Calculated properties

Formula & Symmetry & System & Method & Vacuum work function [eV] \\
\hline
orthorhombic hafnium aluminum carbide (Hf₃AlC) & Cmcm, No. 63 & (150) facet & r2SCAN meta-GGA & 3.6 \\